Calculated properties

When a two-dimensional crystal of Sc3SbTe6 is calculated with PET-OMAD-S (machine-learned potential) (remark: doubtful: the cell and its end members may not have kept one structure), the mixing energy relative to isostructural Sc2Te3 and Sb2Te3 sheets is -1.489 meV atom⁻¹.